ordered Rb<sub>0.4</sub>Na<sub>0.6</sub>Br (C2/m), (010) slab, 8.9 Å film / BEEF-vdW (remark: doubtful: it includes the strain energy of another functional's geometry) / surface formation energy 0.28 J m-2